tetragonal Mg-Sc-Zn compound Mg$_{2}$ScZn [P4mm, #99] / r²SCAN / a-axis length: 3.166 angstrom / c: 8.134 angstrom
Al6AsSb5 [Pmm2], Sn substituting for Al (site 2 of 4), 1 in 24 / r²SCAN / a-axis length: 4.310 angstrom / b-axis length: 13.08 angstrom / c: 6.081 angstrom / doped-site bond distance d$_{avg}$, averaged over the 4 nearest neighbours: 2.857 angstrom / relative change in volume per atom: 1.034 %